HSE06 on r2SCAN geometries gives an O atom (bonded to 2 In, 1 Ga and 1 Zn; 3.28 Å from the defect) at interstitial H (charge -1; as a hydroxyl; nearest metals Zn at 2.6 Å, Zn at 2.7 Å, In at 2.7 Å, Ga at 3.1 Å and Ga at 3.3 Å) in amorphous InGaZnO4 (remark: such values missed their lab check; a learned potential made the glass; metals trap two of the electrons, and in HSE06 such forms are almost never as stable as charge +1; includes a lasting rearrangement of the glass; the sign means little, as η is near 1) a C_Q(¹⁷O) of 3.31 MHz.